diffusion of the pair of substitutional Sb and a vacancy on Si sites along the (110) twin boundary in MnP-type NiSi by RPBE (remark: not checked against measurements) => energy of the defect at the boundary minus that of the same defect in bulk NiSi -0.80 eV
BaTiO3 (perovskite, 8 f.u. cell, 6 Ca in place of Ba, 6 Zr in place of Ti), one quasi-random realization, no residual stress by HSE06 on r2SCAN+rVV10 geometries (remark: not checked against measurements; the perovskite cell's tilts and polarity may come from its cation order) => excess energy over a mechanical mixture of 0.25 perovskite BaTiO3 and 0.75 perovskite CaZrO3 122.0 meV per formula unit
non-crystalline GeS2, reaction S-S + CH3OH → S-OCH3 + H-S of one molecule with one S-S bond, at one 2.06 Å bond picked for a low transition state, with the attacked S bonded to 1 S and 1 Ge, and the leaving S to 1 S and 1 Ge at an angle of 93° to the bond, with the molecule beside it, before it reacts by r2SCAN+rVV10 (remark: a learned potential made the glass) => d(S_attacked–S_leaving) 2.06 angstrom, d(S–O) between the attacked atom and the O from the molecule 2.98 angstrom, d(O_molecule–H_transferred) 0.97 angstrom, internuclear distance r from the migrating H to the leaving-group S 4.72 angstrom
an O vacancy near the interface of amorphous SiO2 on β-Ga2O3(010), 1.5 Å into the amorphous SiO2 from interface 1, at a site bonded to 2 Si, Fermi level at the VBM of β-Ga2O3, against O2 molecules by HISS (remark: one site in one model; not checked against measurements) => ΔHf (q = 0) 5.84 eV
surface reaction CH3CH* → CH3* + CH* on C54 TiSi2(131) (Si/Ti termination, a < b < c setting) by harmonic transition-state theory on r2SCAN+rVV10//rev-vdW-DF2 (remark: the same calculation in rev-vdW-DF2 missed its lab check on barriers) => log10(k1/s⁻¹), forward step, T = 200 °C -0.9, log10(k1/s⁻¹), forward step, T = 300 °C 1.6, log10(k1/s⁻¹), forward step, T = 400 °C 3.4, log10 kb (s⁻¹ per site, unit coverages) at 300 °C 1.0
orthorhombic ZrSi2 in No. 63, free-standing 0.55 nm thick (001) film, conduction along [100] at 300 K, 3 atomic planes thick by PBEsol on rescaled r2SCAN geometries (remark: not checked against measurements) => ballistic conductance divided by width (Gb/W) 5.22 G₀/nm, G_ballistic/A 0.742 ×10¹⁵ S/m², ballistic G/A as a fraction of the bulk value 2.18, conductivity relative to bulk at the same constant relaxation time 1.91
reaction Ru(EtCp)(dmpd)* → Ru(CH3C(CH2)CHC(CH2)CH2)(EtCp)* + H* on Ru(10-15) precovered with 11.8 H per nm², 1.69 nm² cell, dmpd: 2,4-dimethylpentadienyl by optB88-vdW//rev-vdW-DF2 (remark: the same calculation in rev-vdW-DF2 missed its lab check on clean surfaces' barriers) => activation energy (Ea) relative to the adsorbed reactant state 0.91 eV, apparent activation barrier, referenced to the gas-phase reactant -1.86 eV
low quartz (SiO2), complex formed by interstitial Li and an Al substitutional on Si, charge -1, spin 1/2, about C1 symmetry, nucleus: Si with 4 O at 1.63 to 1.70 Å and 1 Li at 2.62 Å, 2.65 Å from the atom with the most spin by HSE06 hybrid DFT (remark: this charge is never the stable one; the isotropic part lacks core polarization) => weakest principal silicon-29 hyperfine coupling -85.8 MHz, ²⁹Si A-tensor principal component of second-largest magnitude -86.7 MHz, largest-magnitude principal value of the ²⁹Si hyperfine tensor -125 MHz